DFT results

[LDA] strontium lanthanum nickel boride SrLaNi8B2 (P6/mmm), (10-11) facet, spin-restricted: surface formation energy = 2.0 J/m^2
[r2SCAN] lanthanum zirconium nitride La5Zr3N8 (R-3m): mass density = 7.21 g/cm^3, ΔE vs. competing phases = 55 meV atom⁻¹, cohesive energy = 6.34 eV/atom, density of states at the Fermi energy = 0.26 per eV per atom
[r2SCANh] Ca7CuPd8Te8O48 (P-1): mass density = 5.47 g/cm^3, ΔE vs. competing phases = 13 meV atom⁻¹
[r2SCAN] lanthanum thorium nitride La5Th3N8 (R-3m), neutral N vacancy: vacancy-induced Δμ_tot = 0.00 μB